Computed values

Calculations on the gas-phase formation of SiBr3CH3 and Al(CH3)2Br from SiBr4 and Al(CH3)3 via ligand exchange with ωB97M-V//ωB97X-D3(BJ) (remark: not checked against measurements) yield a ΔH‡ (298 K, singlet path, vs. separated reactants) of 75.3 kJ/mol.
With RPBE on rescaled rev-vdW-DF2 geometries, we obtain for Nb-substituted C54-TiSi2(111) (Si-terminated, one Si → Nb, site depth 3.1 Å) (shortest axis a, longest axis c) (remark: the same calculation in rev-vdW-DF2 missed its lab check on pure metals; the clean surface is partly reconstructed) a substitutional energy of Nb at the Si site (μ_Nb and μ_Si from the pure solids) of 0.84 eV and a segregation energy ΔE_seg referenced to a like site 4.4 Å beneath the surface (negative values favour this site) of -0.56 eV.
With DD-r2SCAN, we obtain for the Ga self-interstitial (Ga_i) in InGaZnO4 (IGZO) [P2/m, No. 10] (cation-ordered structure, lowest-energy configuration for each charge state) (remark: the same atoms are lower as another defect; not checked against measurements) a relaxation volume in charge state +3 with the Fermi level at the valence band maximum of 22.2 Å3, a charge-state +3 relaxation volume, Fermi level pinned to the conduction band edge of 33.2 Å3, a dE_f/dε_∥ ((001) biaxial strain, tension positive, charge state +3, E_F = E_VBM) of 268 meV/% and a rate of change of formation energy with axial tensile strain, stress applied along [100] only, charge +3, electron chemical potential at the valence band maximum of 34 meV/%.
Calculations on the gas-phase ion-pair formation e⁻ + GeFI3 → GeI3⁺ + F⁻ + e⁻ with B2GP-PLYP-D3(BJ)//ωB97X-D3(BJ) (remark: not checked against measurements) yield a minimum energy thermochemically required for the reaction at 0 K of 8.92 eV.
Calculations on the reaction O-[C5H13O2Si]* + Hf(MeCp)2Me(OMe) → O-Hf(MeCp)2(OMe)* + [C5H13O2Si]Me (Hf(MeCp)2Me(OMe) = methoxo(methyl)bis(methylcyclopentadienyl)hafnium) at a full inhibitor layer of trimethoxy(propyl)silane (bound by Si(nPr)(OMe)3 + H* → SiC5H13O2* + CH4O; 2.8 per nm²) on amorphous SiO2 surface bearing 4.1 OH groups per nm² (at a gas pressure of 10 Pa, in a 1.45 nm² simulation cell) with transition-state theory on optB88-vdW//r2SCAN+rVV10 (remark: not checked against measurements; from a constrained structure, not a true saddle; one patch of a glass that a learned potential made; the final products' energy is unknown; the slab has a lower form; with estimated vibrations) yield a log10 of the net rate per site in s⁻¹ at 150 °C, for this reaction in the absence of competing ones of -39.2, a log10 of the net rate per site in s⁻¹ at 250 °C, for this reaction in the absence of competing ones of -32.4 and a log10 of the net rate per site in s⁻¹ at 350 °C, for this reaction in the absence of competing ones of -27.8.
Calculations on the reaction N-H* + GeCl4 → N-GeCl3* + HCl on a-Si3N4 surface bearing 4.3 NH2 groups and 4.3 NH groups per nm² (simulation cell cross-section 1.16 nm²) with rev-vdW-DF2//r2SCAN+rVV10 (remark: not checked against measurements; its edge-sharing tetrahedra may be unusually reactive; one patch of a glass that a learned potential made; the adsorbed by-product has given its proton to another atom; the slab has a lower form) yield a reaction energy from the separated reactants to the adsorbed products of -0.37 eV and a desorption energy E_des of the gas-phase product of 0.34 eV.
Calculations on V_Si near the Si4O5N2/Si(001) interface (depth 5.0 Å in Si (interface 2), site coordinated by 4 Si) with r2SCAN (remark: one site in one model; the defect moves or rebonds away from this site; a nearby site is lower; a lower state of another sort isn't counted; the same calculation in HSE06 missed its lab check) yield an effective Hubbard correlation energy U of the defect at charge 0 of 0.58 eV.
With PBE0-D3(BJ)//ωB97X-D3(BJ), we obtain for the gas-phase dissociative ionization e⁻ + AcOnBu → CH3CH2CH2CHOC(O)CH3 + H⁺ + 2 e⁻ (parent molecule: butyl acetate) a minimum energy thermochemically required for the reaction at 0 K of 17.59 eV.
Calculations on CHOH(ads) → COH(ads) + H(ads) on the Mo(110) surface with rev-vdW-DF2 (remark: this method missed its lab check) yield an activation energy from the adsorbed reactant of 0.18 eV.
Calculations on substitutional Ru on the Zr site (Ru_Zr) in baddeleyite (zirconia) (μ_tot(q = +1) = 3 μB, μ_tot(q = 0) = 2 μB) with DD-r2SCAN (remark: such values missed their lab check) yield an emission bandwidth at 0 K for electron capture by a center of charge +1 of 0.54 eV.
With harmonic transition-state theory on r2SCAN+rVV10//rev-vdW-DF2, we obtain for the reaction Ru(CH2CHCHCH)(PhEt)* → Ru(PhEt)* + CH2CHCHCH* on Ru(10-11) (PhEt: ethylbenzene) (remark: the same calculation in rev-vdW-DF2 missed its lab check on barriers; the saddle has no imaginary mode on a rigid slab; the barrier may be too low, as DFT didn't follow the whole path) a log10 of the rate constant of the forward reaction in s⁻¹ at 200 °C of 10.3, a log10 of the rate constant of the forward reaction in s⁻¹ at 300 °C of 10.8, a log10 of the rate constant of the forward reaction in s⁻¹ at 400 °C of 11.1 and a log10 of the reverse rate constant in s⁻¹ at 300 °C, per site at unit coverages of 7.4.
Calculations on Rh (rhodium) [Fm-3m, No. 225] (tensile loading in the [111] direction, uniaxial stress state) with PBEsol yield a tensile Cauchy stress σ at a strain of 1% of 5.01 GPa, a tensile Cauchy stress σ at a strain of 2.5% of 11.8 GPa, a tensile Cauchy stress σ at a strain of 5% of 21.5 GPa and a tensile Cauchy stress σ at a strain of 7.5% of 29.0 GPa.
Calculations on AlN (wurtzite), La content 8.33% of all cation sites, adjacent basal planes filled in turn by La (stress-free Al44La4N48 supercell, coherent polarization reversal via the layered hexagonal structure) with PBEsol (remark: the same calculation in r2SCAN+rVV10 missed its lab check; real films switch at far lower fields) yield a forward-switching intrinsic E_c, from the steepest gradient of the energy–polarization path of 28.9 MV/cm and an ideal coercive field from the steepest point of the switching energy profile, backward of 29.3 MV/cm.
With r2SCAN (VASP), we obtain for thallium at a substitutional gallium site at the extrinsic stacking fault on the (111) plane in GaAs (gallium arsenide) [F-43m, No. 216] (q = 0) a relaxation volume at a bulk-like site far from the fault plane of 13.1 Å3.
With HSE06, we obtain for an interstitial Mo atom (Mo_i) in rutile titanium dioxide [P42/mnm, No. 136] (remark: a lower state may be missing; the guest may have taken a host atom's site; less sure for a partly filled d or f shell; an unsure finite-size correction; the host's gap is unsure; this method missed its lab check) a trap level E_t − E_v (+6/+5) of 2.35 eV and a trap depth E_c − E_t (+6/+5) of 1.05 eV.
Calculations on W substituting for Si at the coincidence interface of tetragonal WSi2(110) with Si-terminated 3C-SiC(111) (single antisite per 0.71 nm², domain-matched 4:9 in surface cells, rotated 0.2°, residual strain of -1.7% and -2.5% in the SiC) with RPBE (remark: the same calculation in r2SCAN missed its lab check; an idealized interface, with no sites tried inside the SiC; includes a transfer of charge that parted faces wouldn't have) yield a Rice–Wang ΔW_sep per antisite atom (SiC fracture surface, < 0 embrittling) of 2.59 eV.